Computed values

WC in P-6m2, Y on W's site; optB86b-vdW on r2SCAN geometries (remark: not checked against measurements; may not be converged with the cell's size); solution energy of Y relative to bulk Y and bulk W 3.74 eV
Au atom inserted into amorphous Si₃N₄, ε_F = E_g/2, referenced to the VBM; DD-PBE0 on r2SCAN geometries (remark: not checked against measurements; a learned potential made the glass; no lower charge was tried; the guest binds to a flaw of the glass in some cells); preferred charge state 1 e
a-In–Ga–Zn–O with cation ratio In:Ga:Zn = 1:4:1, Ga atom (with a share of the trapped electrons; neighbours O at 1.86, 1.94 and 2.00 Å; nearest metal Ga at 2.49 Å; 2.25 Å from the defect) at an O vacancy (charge 0; the missing O was bonded to 3 Ga; nearest metals Ga at 2.2 Å, Ga at 2.3 Å, Ga at 2.3 Å, Zn at 2.8 Å and Ga at 3.1 Å); DFT-r2SCAN (remark: not checked against measurements; a learned potential made the glass; includes a lasting rearrangement of the glass; with the core hole its sign may differ); Ga 1s XPS binding energy shift (initial-state approximation) referenced to the mean of all Ga sites in the defect-free film 0.10 eV; defect-induced initial-state shift in the Ga 1s binding energy of the same atom 0.32 eV
W(110) with one threefold-site O atom per two top-layer W atoms (2×1 periodicity), surface W atom (bonded to O and 10 W, and to C of the adsorbate; 1.1 Å below the adsorbate-free surface's top heavy atom; one of 2 alike) beside reacted Mo(CO)6 (split into C5MoO5 (on O) and CO (on W)), θ = 0.88 nm⁻²; RPBE ΔSCF on r2SCAN+rVV10 geometries (remark: its lab check passed, but had no case like this; other products may be lower); W 4f7/2 core-level binding energy relative to E_F (calibrated against one experimental peak) 31.48 eV; tungsten 4f7/2 core-electron binding energy shift (ΔCEBE) from the same level in the substrate 0.09 eV
β-Si₃N₄, Al–H defect pair (Al_Si–Hᵢ), total magnetization (μB): 0 for q = 0, 1 for q = -1, metastable minimum for q = -1; DFT-r2SCAN (remark: one charge is never the lowest (negative U); one charge would lose its carrier to a band); configuration coordinate displacement ΔQ for the 0/-1 transition 2.03 amu^½ Å; largest atom displacement on changing charge state, 0/-1 0.19 Å
gas-phase ligand exchange Sc(Me-amd)Cp2 + AlH3 → ScHCp2 + AlH2(Me-amd), Me-amd: N,N'-dimethylacetamidinate; r2SCAN-D4//ωB97X-D3(BJ) (remark: not checked against measurements); reaction enthalpy ΔH_r (298 K) 1.2 kJ mol⁻¹
a-In–Ga–Zn–O with cation ratio In:Ga:Zn = 1:3:6, In atom (bonded to 6 O; 3.40 Å from the defect) at interstitial H (charge -1; as a hydroxyl; nearest metals Ga at 2.5 Å, Zn at 2.7 Å, Ga at 2.8 Å, Zn at 2.9 Å and In at 2.9 Å); LAK on r2SCAN geometries (remark: such values missed their lab check, which had only other elements; a learned potential made the glass; metals trap two of the electrons, and in HSE06 such forms are almost never as stable as charge +1; includes a lasting rearrangement of the glass; the sign means little, as η is near 1); C_Q(¹¹⁵In) 86 MHz
indium gallium oxide (amorphous, 1 In per 5 Ga), Ga atom (bonded to 5 O; 3.82 Å from the defect) at an O vacancy holding two H (charge +2; as one H on metal and a hydroxyl; the missing O was bonded to 3 Ga; nearest metals Ga at 1.8 Å, Ga at 2.1 Å, Ga at 2.1 Å, Ga at 3.1 Å and Ga at 3.6 Å); DFT-r2SCAN (remark: such values missed their lab check; a learned potential made the glass; the sign means little, as η is near 1); ⁷¹Ga QCC (C_Q) 12.5 MHz; quadrupolar asymmetry parameter η_Q 0.91